Simulation summary

At the DFT-r2SCAN level, BiGaTeO6 [P312, trigonal] shows an electron occupation of the 4p subshell per gallium atom of 0.7, a Ga 4p-band center vs. VBM (occupied states) of -4.41 eV, an electron occupation of the 5s subshell per tellurium atom of 0.7, a Te 5s-band center vs. VBM (occupied states) of -10.03 eV, an electron occupation of the 5p subshell per tellurium atom of 1.3 and a Te 5p-band center vs. VBM (occupied states) of -5.86 eV.
At the DFT-r2SCAN level, CaPt2GaAl [I-4m2, tetragonal] shows an electron occupation of the 3p subshell per aluminum atom of 2.1 and a barycentre of the filled part of the Al 3p band referenced to the Fermi energy of -4.07 eV.